| formula | space group | theory | result |
|---|---|---|---|
| NiCu5Al2 | Pbam | r2SCAN meta-GGA | interband ε2 (3 eV) 11; interband ε2 (5 eV) 7.3 |
| BiAuBa | P6₃/mmc | r2SCAN+rVV10 | interband ε2 (0.5 eV) 9.5; interband ε2 (0.75 eV) 10; interband ε2 (1 eV) 10; interband ε2 (1.25 eV) 8.6; interband ε2 (1.5 eV) 9.9; interband ε2 (2 eV) 26 |
| Ni₃TiY₂Ge₄ | P4̄m2 | r2SCAN meta-GGA | interband ε2 (0.5 eV) 34; interband ε2 (0.75 eV) 32; interband ε2 (1 eV) 27; interband ε2 (1.25 eV) 29; interband ε2 (1.5 eV) 30; interband ε2 (2 eV) 17 |
| La₄PTe₃ | Cmmm | r2SCAN+rVV10 | interband ε2 (0.5 eV) 44; interband ε2 (0.75 eV) 25; interband ε2 (1 eV) 12; interband ε2 (1.25 eV) 5.2; interband ε2 (1.5 eV) 2.9; interband ε2 (2 eV) 2.1 |